Calculated properties

| formula | case | method | remark | result |
|---|---|---|---|---|
| solid Zr(C11H20N3)(iPr-guan)(NMe2)2 (C11H20N3 has SMILES CC(C)(C)n1ccn(C(C)(C)C)c1=[N-]) | molecular crystal (space group P212121, 4 formula units/primitive cell), hypothetical packing transplanted from the Ti analogue | r²SCAN+rVV10//rev-vdW-DF2 | the same calculation in rev-vdW-DF2 missed its lab check on differences between like compounds | static sublimation energy (no vibrations) 153.1 kJ/mol; sublimation enthalpy at 298 K (estimated as the static energy minus 2RT) 148.2 kJ/mol |
| Ge_2Si≡Ge• centre near the interface of SiO2 on relaxed Si0.25Ge0.75(001) | 0.5 Å into the Si0.25Ge0.75 from interface 2, total charge 0, reaction: Ge-H → bare Ge + H in a nearby bond | HSE06 | one path at one site in one model; more than one step, with one saddle converged; this method missed its lab check | forward barrier 2.12 eV; reverse barrier 0.72 eV |
| (101) surface of α-cristobalite SiO2 with a single-silanol density of 4.9 nm⁻² | etch step (*O)SiF(CH3)2 + HF(g) + NH3(g) → *OH + NH3(g) + SiF2(CH3)2(g) (HF breaking the last Si-O back bond, with NH3 as the proton's relay), A_cell = 1.63 nm² | transition-state theory on HSE06-D3(BJ)//r²SCAN+rVV10 with a ωB97M-V cluster correction | r2SCAN+rVV10 missed its lab check on barriers; a barrierless path may exist; a higher saddle may lie on the way; a proton is already shared or passed in the adsorbed state; the products lie above the transition state | log10 of the rate constant of crossing the barrier in s⁻¹ (from the adsorbed state, 25 °C) -3.2; log10 of the rate constant of crossing the barrier in s⁻¹ (from the adsorbed state, 250 °C) 3.8; log10 of the rate constant of crossing the barrier in s⁻¹ (from the adsorbed state, 600 °C) 7.5 |
| ruthenium(0001) carrying a quarter monolayer of oxygen in hcp hollows, (2×2) | band of the bend of CH bonded to two C and Ru (mixed with the C-C stretch of CH bonded to two C and Ru; the 3rd highest in wavenumber of 5 such; 6 modes per cell) at the reacting site after the step RuCp2 → C10H9Ru* + H* (RuCp2 dissociates at a C-H bond of a ring), 1.0 nm² per periodic cell | rev-vdW-DF2 | such values missed their lab check in r2SCAN+rVV10; the product may have lower forms | harmonic wavenumber (intensity-weighted mean) 990 cm-1 |